DFT results

MACE-MPA-0 (machine-learned potential) gives Ca2ScPd4Ge3 in P-4m2 a G_H of 22.73 GPa, a Young's modulus E in the Hill approximation of 62.15 GPa, an elastic modulus C11 of 97.75 GPa, an elastic modulus C12 of 56.04 GPa, an elastic modulus C13 of 72.37 GPa and an elastic modulus C33 of 115.8 GPa. PET-OMAD-S+D3(BJ) (machine-learned potential) gives triclinic ordered BiI0.5Br2.5 in #1 a G_H of 7.13 GPa, a Young's modulus E in the Hill approximation of 18.33 GPa, a highest Gamma-point phonon wavenumber of the calculated cell of 165.5 cm^-1, an alloy formation enthalpy from the R-3 parent compounds BiBr3 and BiI3 of 1.534 meV/atom and a VRH Poisson's ratio of 0.284. SevenNet-0 (machine-learned potential) predicts that Cs3K3TeS2Se3 in R3 has a G_H of 6.02 GPa, a Young's modulus E in the Hill approximation of 15.63 GPa, a highest Gamma-point phonon wavenumber of the calculated cell of 393.1 cm^-1, an alloy formation enthalpy from the P3m1 parent compounds CsKTeSe and CsKSSe of 0.546 meV/atom, a VRH Poisson's ratio of 0.297 and a v_L (polycrystal) of 2.543 km/s. PET-MAD-S 1.6 (machine-learned potential) predicts that La2Y3ScTe6 in C2/m has a G_H of 22.55 GPa, a Young's modulus E in the Hill approximation of 60.11 GPa and a VRH Poisson's ratio of 0.333. PET-MAD-S 1.6 (machine-learned potential) gives orthorhombic Ba2Sr6Mg in #71 a G_H of 6.70 GPa, a Young's modulus E in the Hill approximation of 17.24 GPa, a highest Gamma-point phonon wavenumber of the calculated cell of 113.4 cm^-1, an alloy formation enthalpy from the I4/mmm parent compounds Ba8Mg and Sr8Mg of 9.256 meV/atom, a VRH Poisson's ratio of 0.288 and a v_L (polycrystal) of 2.793 km/s. HSE06 predicts that orthorhombic YScAl2O6 in #31 has a G_H of 126.3 GPa, a Young's modulus E in the Hill approximation of 317.7 GPa, an alloy formation enthalpy from the Pnma parent compounds ScAlO3 and YAlO3 of 14.43 meV/atom, a VRH Poisson's ratio of 0.258, a v_L (polycrystal) of 8.938 km/s and an aggregate shear-wave velocity V_S of 5.103 km/s. MACE-MPA-0 (machine-learned potential) predicts that TiNbAl in P63/mmc has a G_H of 73.84 GPa, a Young's modulus E in the Hill approximation of 192.6 GPa, an elastic modulus C11 of 277.0 GPa, an elastic modulus C12 of 132.0 GPa, an elastic modulus C13 of 87.47 GPa and an elastic modulus C33 of 304.3 GPa. PBEsol predicts that hexagonal LiBa2CuP2 in #187 has a G_H of 35.55 GPa, a Young's modulus E in the Hill approximation of 87.32 GPa, an elastic modulus C11 of 104.1 GPa, an elastic modulus C12 of 28.06 GPa and an elastic modulus C13 of 31.99 GPa. PET-OMAD-S (machine-learned potential) predicts that Nb4VRu in Cmmm has a G_H of 55.25 GPa, a Young's modulus E in the Hill approximation of 150.3 GPa, a highest Gamma-point phonon wavenumber of the calculated cell of 252.2 cm^-1, an alloy formation enthalpy from the Cmmm parent compounds Nb5Ru and V5Ru of 46.23 meV/atom, a VRH Poisson's ratio of 0.360 and a v_L (polycrystal) of 5.279 km/s. HSE06 gives cubic Sr2RuH6 in #225 a G_H of 34.99 GPa, a Young's modulus E in the Hill approximation of 85.92 GPa, an elastic modulus C11 of 110.1 GPa, an elastic modulus C12 of 23.88 GPa, an elastic modulus C44 of 30.42 GPa and a VRH Poisson's ratio of 0.228. GFN1-xTB (tight binding) gives In7P4As3 in Cm a G_H of 19.17 GPa, a Young's modulus E in the Hill approximation of 52.06 GPa, a VRH Poisson's ratio of 0.358 and a calculated Vickers hardness (empirical relation) of 2.895 GPa. PET-OMAD-S+D3(BJ) (machine-learned potential) gives monoclinic ScSb5Se6Te3 in #8 a G_H of 22.53 GPa, a Young's modulus E in the Hill approximation of 58.34 GPa and a VRH Poisson's ratio of 0.294. PET-OMat-S (machine-learned potential) gives monoclinic Ti6CN3 in #11 a G_H of 111.9 GPa, a Young's modulus E in the Hill approximation of 282.9 GPa, a VRH Poisson's ratio of 0.264, a v_L (polycrystal) of 8.329 km/s, an aggregate shear-wave velocity V_S of 4.715 km/s and a Debye temperature Θ_D from the average sound velocity of 696.5 K. MACE-MPA-0 (machine-learned potential) gives monoclinic Sc6Hf3TiN8 in #8 a G_H of 83.53 GPa, a Young's modulus E in the Hill approximation of 213.9 GPa, a highest Gamma-point phonon wavenumber of the calculated cell of 558.8 cm^-1, an alloy formation enthalpy from the R-3m parent compounds Sc3Hf2N4 and Sc3Ti2N4 of 2.163 meV/atom, a VRH Poisson's ratio of 0.281 and a v_L (polycrystal) of 6.264 km/s. MACE-MPA-0 (machine-learned potential) gives tetragonal Ta8Ru in #139 a G_H of 65.27 GPa, a Young's modulus E in the Hill approximation of 179.2 GPa, an elastic modulus C11 of 329.5 GPa, an elastic modulus C12 of 178.3 GPa, an elastic modulus C13 of 191.9 GPa and an elastic modulus C33 of 333.0 GPa. PET-OMat-S+D3(BJ) (machine-learned potential) gives trigonal In6As5P in #157 a G_H of 25.70 GPa, a Young's modulus E in the Hill approximation of 66.58 GPa, a highest Gamma-point phonon wavenumber of the calculated cell of 303.9 cm^-1, an alloy formation enthalpy from the P63mc parent compounds InP and InAs of 2.073 meV/atom, a VRH Poisson's ratio of 0.295 and a calculated Vickers hardness (empirical relation) of 3.881 GPa.